| crystal | symmetry | case | functional | remark | net spin moment [μB/atom] |
|---|---|---|---|---|---|
| intermetallic Fe2Mn3Pt2Ni | Pmm2 | biaxially strained by +3% in the (001) plane, cell otherwise fixed | DFT (r2SCAN) | - | 2.2 |
| KTlMnSnI6 | R3 | - | hybrid DFT (HSE06) | - | 0.5 |
| intermetallic Sc8VCu2 | C2/m | - | DFT (PBEsol) | - | 0.3 |
| intermetallic Ir3Ni2 | R-3m | - | DFT (PBEsol) | doubtful: two programs disagree under PBEsol | 0.1 |